With harmonic transition-state theory on RPBE//rev-vdW-DF2, we obtain for the surface reaction O$_{2}$(ad) → 2 O(ad) on Rh(211) with coadsorbed CH$_{2}$CHCH$_{2}$ (2.8 nm⁻²) (1.07 nm² cell) (remark: any barrier to entering the layer is left out) a log10 of the reactive sticking probability at 300 °C, assuming no blocking by the layer of 0.0.

Calculations on N$_{2}$H$_{4}$* dissociation to NH$_{2}$NH* + H* on PF$_{3}$/Ir(111) with 2.9 PF$_{3}$ species/nm² (1.03 nm² cell) with harmonic transition-state theory on RPBE//rev-vdW-DF2 (remark: any barrier to entering the layer is left out) yield a log10 of the reactive sticking probability at 300 °C, assuming no blocking by the layer of -4.6.

With harmonic transition-state theory on optB88-vdW//rev-vdW-DF2, we obtain for HCOOH* → HCOO* + H*, Ru(0001), 3.1 Me-amd nm⁻² precoverage (1.59 nm² cell, Me-amd: N,N'-dimethylacetamidinate) (remark: the same calculation in rev-vdW-DF2 missed its lab check on clean surfaces' barriers; any barrier to entering the layer is left out) a log10 of the reactive sticking probability at 300 °C, assuming no blocking by the layer of -0.1.

Calculations on the surface reaction Mo(C$_{6}$H$_{6}$)$_{2}$* → Mo(cyclo[CCHCHCHCHCH])(C$_{6}$H$_{6}$)* + H* on Mo(321) with a preadsorbed C$_{6}$H$_{6}$ coverage of 1.2 per nm² (1.67 nm² cell) with harmonic transition-state theory on RPBE//rev-vdW-DF2 (remark: DFT didn't follow the whole path; may be too fast, as any rise to the separated fragments isn't counted) yield a log10 of the reactive sticking probability at 300 °C, assuming no blocking by the layer of 0.0.